## In4NP3 [Amm2]
r²SCAN results
formation energy: -0.2 eV/atom

## Hf3Se4Te2 [C2/m]
r2SCAN+rVV10 results
remark: doubtful: it includes the strain energy of another functional's geometry
formation energy: -1.4 eV/atom

## PNO<sub>2</sub>Cl<sub>6</sub> [C2/m, no. 12]
optB88-vdW results
formation energy: -0.6 eV/atom

## ordered Mg<sub>0.5</sub>Cd<sub>0.25</sub>Zn<sub>0.25</sub>S [Cm, no. 8]
BLYP+D3 results
formation energy: -1.3 eV/atom